Calculated properties

r2SCAN+rVV10 run on hexagonal CsScPo₂ [P6₃/mmc, No. 194] finished: density of states effective mass for electrons = 1.6 m_e, effective DOS N_c (T = 300 K) = 5.3e+19 cm⁻³, splitting between the lowest and second-lowest conduction bands = 0.06 eV, effective mass of a hole (m*_h) = 0.45 m_e, valence-band density-of-states effective mass = 1.7 m_e, hole effective density of states (Nv) at 300 K = 5.4e+19 cm⁻³